[r2SCAN] aluminum nitride (AlN) (P6_3mc, No. 186), ordered alloy with Sc substituting for 1 of 4 Al atoms, wurtzite phase, neutral Al3ScN4 cell with P3m1 symmetry, Sc ordered in complete (0001) layers, under uniaxial tensile stress along [0001] (remark: not checked against measurements; earlier instabilities weren't tested): ideal tensile strength (ITS, first local maximum in true stress) = 35.5 GPa, engineering strain at the peak of the tensile stress–strain curve = 16.5 %, change in ideal tensile strength relative to the pure host = -16.8 %
[r2SCAN+rVV10] amorphous Si3N4 functionalized with NH2 (4.3/nm²) and NH (4.3/nm²), etch step (*N)2SiF2 + HF(g) + NH3(g) → (*N)SiF3 + *NH + NH3(g) (HF breaking the Si-N back bond, with NH3 as the proton's relay; once the site has reacted with 1 HF), attack on the 1.75 Å bond of the Si with pre-reaction bonds to F (1.59, 1.61 Å) and N (1.73, 1.75 Å), in a cell of 1.16 nm² (remark: not checked against measurements; its edge-sharing tetrahedra may be unusually reactive; one patch of a glass that a learned potential made; one site of one small amorphous model; the surface is metastable, as it has a lower form): net energy change from isolated reactants to isolated products = -1.45 eV, energy of the adsorbed products relative to the separated reactants = -1.89 eV, desorption energy of the gas-phase product = 0.44 eV
[HSE06 ΔSCF on r2SCAN+rVV10 geometries] hydroxylated monoclinic HfO2(-111) surface (2.3 terminal OH/nm², 2.3 bridging OH/nm²), surface O atom (bonded to 2 Hf, and to Hf of the adsorbate; 0.6 Å below the adsorbate-free surface's top heavy atom) beside intact adsorbed HfI4, surface concentration Γ = 0.76 nm⁻² (remark: its lab check passed, but had no case like this; at best metastable, as a reacted form is lower; a bond of the surface opens): O 1s core-level binding energy (CLBE, from the surface's pre-adsorption vacuum level, aligned to one measured peak) = 535.85 eV, O 1s binding energy shift relative to the substrate peak = 0.65 eV
[RPBE] Au2Be (I4/mmm) (remark: not checked against measurements): (ħω_p,a)² = 66.2 eV², (ħω_p,c)² = 69.6 eV²
[r2SCAN ΔSCF on r2SCAN+rVV10 geometries] bare Rh(111), Cl atom (bonded to 3 Rh of the surface) of the adsorbed product of the step MoCl5 → MoCl4* + Cl*, coverage 1.01 per nm² (remark: its lab check passed, but had no case like this; the product may have lower forms): chlorine 2p3/2 electron binding energy below the Fermi level after calibration against a single experimental peak = 198.50 eV
[rev-vdW-DF2] Q³ α-cristobalite SiO2(101) surface (4.9 SiOH nm⁻²), band of the bend of OH bonded to Hf and Si (one mode per cell) at the reacting site before the step O-HfCl3* + H2O → O-HfCl2(OH)* + HCl (earlier: HfCl4 binds at O-H and loses Cl as HCl), cell area 1.6 nm² (remark: such values missed their lab check in r2SCAN+rVV10): harmonic vibrational frequency = 1124 cm-1
[PBEsol] cluster of 2 Rh atoms on the bare RuO2(110) surface, most stable of the structures adsorbed flat (remark: the slab's magnetism may be an artefact): d_min(Rh-Rh) in the cluster = 2.54 Å, d_min to surface O = 1.92 Å, Bader net charge on the supported cluster (positive = electron-deficient) = 0.92 e, Hirshfeld-partitioned net spin moment on the supported cluster = 0.0 μ_B, E_adh, frozen free-cluster reference (positive = bound) = 6.04 eV
[LDA] monoclinic (P21/c) Hf0.5Zr0.5O2 with Bi on 12.5% of the cation sites and compensating vacancies on 3.12% of the O sites, stress-free, one quasi-random Hf14Zr14Bi4O62 cell: average clamped static dielectric constant = 20.3, smallest principal static relative permittivity, strain-clamped = 17.1, second-largest principal static permittivity at constant strain = 20.5, largest principal low-frequency dielectric constant, clamped (fixed strain) = 23.2
[ωB97M-V//ωB97X-D3(BJ)] gas-phase dissociation BMe2(OCH2CF3)⁺ → BMe(OCH2CF3) + CH3⁺ (remark: not checked against measurements): 0 K dissociation energy = 4.32 eV
[r2SCAN+rVV10] tetragonal (P42/nmc) ZrO2 with Se on 1.56% of the anion sites, Zr32O63Se periodic cell, no epitaxial constraint, relaxed lattice (remark: the tetragonal cell is distorted, and is tetragonal only on average; the cell is held, and may deform if free): mean Born dynamical charge of Zr = 5.43 e, mean Born dynamical charge of O = -2.73 e, mean Born dynamical charge of Se = -1.85 e
[PBEsol + harmonic transition-state theory on rescaled r2SCAN geometries and vibrations] added carbon atom in amorphous W2N, averaged over cells, tunneling neglected (remark: not checked against measurements; the glass itself settled at a site, which makes this unsure; for H in metallic glasses such barriers are mostly above the measured ones; a learned potential made the glass; may be off by several orders of magnitude): log₁₀[D(25 °C)/(m²/s)] = -54.4, log₁₀[D(100 °C)/(m²/s)] = -44.8, log₁₀[D(400 °C)/(m²/s)] = -27.8
[HSE06-D3(BJ)//r2SCAN+rVV10] Ge(111), with one H on each top Ge atom, reaction Ge-H* + SiMe3(NMe2) → Ge-SiMe3* + HNMe2 (ligand exchange on a hydrogen-ended surface), 1.25 nm² surface cell (remark: not checked against measurements): reactant adsorption energy (negative if bound) = -0.54 eV, E(separated products) − E(separated reactants) = -0.29 eV, reaction energy ΔE, separated reactants → adsorbed products (before desorption) = -0.67 eV, E_des of the gaseous product = 0.38 eV